First-principles data

At the transition-state theory on RPBE//r2SCAN+rVV10 level, the reaction H* + H* → H2(g) (recombinative desorption) at the two atoms of one dimer (Si-H and Si-H) on H-covered Ge(001)-2×1, with its top layer of Si (2.56 nm² cell) (remark: r2SCAN+rVV10 missed its lab check on barriers) shows a log10(k/s⁻¹) at 300 °C of -7.4, a log10(k/s⁻¹) at 400 °C of -4.3 and a log10(k/s⁻¹) at 500 °C of -2.0. According to transition-state theory on rev-vdW-DF2//r2SCAN+rVV10, the reaction Si-H* + AlMe2(OiPr) → Si-Me* + AlHMe(OiPr) (ligand's swap with surface hydrogen) on dimerized silicon (100)-(2×1) with one Si–H bond per dimer atom (A_cell = 1.18 nm²) (remark: not checked against measurements) has a log10(k/s⁻¹) from the adsorbed state at 100 °C of -2.5, a log10(k/s⁻¹) from the adsorbed state at 200 °C of 0.4, a log10(k/s⁻¹) from the adsorbed state at 300 °C of 2.3 and a log10(k/s⁻¹) from the adsorbed state at 400 °C of 3.7. At the transition-state theory on rev-vdW-DF2//r2SCAN+rVV10 level, the reaction O-Co(C5H5)* + H2O → O-Co(OH)* + CpH (co-reactant's ligand exchange; following O-H* + CoCp2 → O-Co(C5H5)* + CpH; the grafted Co is bonded to one O and one OH of the surface) on α-cristobalite SiO2(101) terminated by 4.9 non-geminal single silanol groups per nm² (in-plane supercell area 1.63 nm²) (remark: r2SCAN+rVV10 missed its lab check on barriers; a spin crossing wasn't calculated; its electronic state is in doubt; the products lie above the transition state; the reference surface isn't in its lowest form; the reference surface relaxed to a lower form) shows a log10(k/s⁻¹) from the adsorbed state at 100 °C of -7.4, a log10(k/s⁻¹) from the adsorbed state at 200 °C of -3.0, a log10(k/s⁻¹) from the adsorbed state at 300 °C of -0.2 and a log10(k/s⁻¹) from the adsorbed state at 400 °C of 1.8. At the transition-state theory on rev-vdW-DF2//r2SCAN+rVV10 level, the reaction SiH2CH3* → SiH* + CH4(g) (elimination from an adsorbed fragment; the group's CH3 leaves with one of its own H atoms) at two bonded surface atoms (Ge-SiH2CH3 and Ge-H) on otherwise H-saturated Ge(110) (in-plane supercell area 1.36 nm²) (remark: not checked against measurements) shows a decadic logarithm of the kinetic constant in 1/s from the starting configuration of the reaction path at 300 °C of -8.9, a decadic logarithm of the kinetic constant in 1/s from the starting configuration of the reaction path at 400 °C of -5.6 and a decadic logarithm of the kinetic constant in 1/s from the starting configuration of the reaction path at 500 °C of -3.1. According to transition-state theory on RPBE//r2SCAN+rVV10, the reaction ZnEt* → Zn* + Et* (further dissociation; following ZnEt2 → ZnEt* + Et*; the grafted Zn is bonded to three Ru of the surface) on bare Ru(0001) facet (in-plane supercell area 1.01 nm²) (remark: not checked against measurements) has a log10(k/s⁻¹) at 100 °C of 2.1, a log10(k/s⁻¹) at 200 °C of 4.2, a log10(k/s⁻¹) at 300 °C of 5.6 and a log10(k/s⁻¹) at 400 °C of 6.6. At the transition-state theory on HSE06-D3(BJ)//r2SCAN+rVV10 level, the reaction Mo(CO)6 → Mo(CO)5* + CO (neutral ligand's displacement) on hydroxylated m-HfO2(-111) with 2.3 terminal and 2.3 bridging OH groups per nm² (in-plane supercell area 1.31 nm²) (remark: not checked against measurements; a more strongly bound state lies off this path; the barrier may be largely the molecule's release from another site) shows a log10(k/s⁻¹) from the adsorbed state at 100 °C of -2.8, a log10(k/s⁻¹) from the adsorbed state at 200 °C of 0.5, a log10(k/s⁻¹) from the adsorbed state at 300 °C of 2.6 and a log10(k/s⁻¹) from the adsorbed state at 400 °C of 4.2. At the transition-state theory on rev-vdW-DF2//r2SCAN+rVV10 level, the reaction N-H* + N-Si(SiCl3)Cl2* → (N)2Si(SiCl3)Cl* + HCl (later ligand exchange; following N-H* + Si2Cl6 → N-Si(SiCl3)Cl2* + HCl; the grafted Si is bonded to one NH of the surface; SiCl3 = trichlorosilyl) on β-phase Si3N4(0001) with surface group densities of 6.0 nm⁻² (NH2) and 6.0 nm⁻² (NH) (in-plane supercell area 1.50 nm²) (remark: r2SCAN+rVV10 missed its lab check on barriers; may be largely strain; the products lie above the transition state; the saddle may be that of another motion) shows a log10(k/s⁻¹) at 100 °C of -5.5, a log10(k/s⁻¹) at 200 °C of -1.4, a log10(k/s⁻¹) at 300 °C of 1.4 and a log10(k/s⁻¹) at 400 °C of 3.3. At the transition-state theory on rev-vdW-DF2//r2SCAN+rVV10 level, the reaction BH3(g) → BH2* + H* (dissociative adsorption; BH2 goes to the Sb atom and H to the Si atom) at the two atoms of one dimer (bare Si and bare Sb) on adsorbate-free Si(001)-(2×1) (in-plane supercell area 2.36 nm²) (remark: r2SCAN+rVV10 missed its lab check on barriers; a higher saddle may lie on the way; the adsorbed state is at another site) shows a log10(k/s⁻¹) from the adsorbed state at 400 °C of 3.4, a log10(k/s⁻¹) from the adsorbed state at 600 °C of 5.8, a log10(k/s⁻¹) from the adsorbed state at 800 °C of 7.3 and a log10(k/s⁻¹) from the adsorbed state at 1000 °C of 8.3. According to transition-state theory on r2SCAN+rVV10, the etch step *WO2 + *Cl → WO2Cl(g) (the W is an adatom, and takes Cl from the terrace) on W(110) with 5.3 Cl per nm² on its terrace (1.13 nm² cell) (remark: not checked against measurements; the products lie above the transition state) has a log10(k/s⁻¹) for barrier crossing at 25 °C of 0.7, a log10(k/s⁻¹) for barrier crossing at 250 °C of 6.0 and a log10(k/s⁻¹) for barrier crossing at 600 °C of 8.8. At the transition-state theory on HSE06-D3(BJ)//r2SCAN+rVV10 level, the reaction H* + H* → H2(g) (recombinative desorption) at neighbouring atoms of two dimers in one row (Si-H and C-H) on Si(001)-(2×1), bare except at the reaction site (in-plane supercell area 2.36 nm²) (remark: r2SCAN+rVV10 missed its lab check on barriers; a state with two lone dangling bonds may have a lower, spin-polarized form) shows a log10(k/s⁻¹) at 400 °C of -6.7, a log10(k/s⁻¹) at 600 °C of -2.1, a log10(k/s⁻¹) at 800 °C of 0.9 and a log10(k/s⁻¹) at 1000 °C of 2.9. At the transition-state theory on RPBE//r2SCAN+rVV10 level, the reaction C5H5* + H* → CpH (ligand's removal by adsorbed hydrogen; following CpH → C5H5* + H*) on bare Mo(110) (1.12 nm² cell) (remark: not checked against measurements; the products lie above the transition state) shows a log10(k/s⁻¹) at 100 °C of 0.7, a log10(k/s⁻¹) at 200 °C of 3.4, a log10(k/s⁻¹) at 300 °C of 5.1 and a log10(k/s⁻¹) at 400 °C of 6.3.